Compound	Case	Method	Remark	IAO atomic charge of silicon in the electronic ground state [e]
nitrided Si(001)/SiO2 stack	Si atom (bonded to 1 O at 1.68 Å and 2 Si at 2.40 Å; 2.5 Å from the defect's centre; 1.3 Å into the Si from the interface) at a regular Si-Si bond with added H (charge -1; 1.2 Å into the Si from the interface) in a stack	DFT-HSE06	one small model of the interface; atoms move off their sites	0.35